Simulation summary

[r²SCAN] Ba2Y2(CN2)5 (C2/m): mean surface energy of the equilibrium shape = 0.41 J/m², share of the equilibrium shape on its main form of face = 30 %, flatness of the equilibrium shape = 1.29, elongation of the equilibrium shape = 1.61, sphericity of the equilibrium shape = 0.83, formation energy of a 5 nm particle = -0.847 eV per atom
[r2SCAN+rVV10] Ba6Br2HfNbO12Sc2 (P4mm), face: (2 1 0): mean surface energy of the equilibrium shape = 0.43 J/m², share of the equilibrium shape on its main form of face = 73 %, elongation of the equilibrium shape = 1
[r²SCAN] Ti2W (I4/mmm): mean surface energy of the equilibrium shape = 2.05 J/m², share of the equilibrium shape on its main form of face = 29 %, flatness of the equilibrium shape = 1.44, elongation of the equilibrium shape = 1, sphericity of the equilibrium shape = 0.92, formation energy of a 5 nm particle = 0.337 eV per atom
[r²SCAN] palmierite-type Ba3Nb2O8 (R-3m): mean surface energy of the equilibrium shape = 0.64 J/m², share of the equilibrium shape on its main form of face = 29 %, flatness of the equilibrium shape = 1, elongation of the equilibrium shape = 1.08, sphericity of the equilibrium shape = 0.96, formation energy of a 5 nm particle = -3.075 eV per atom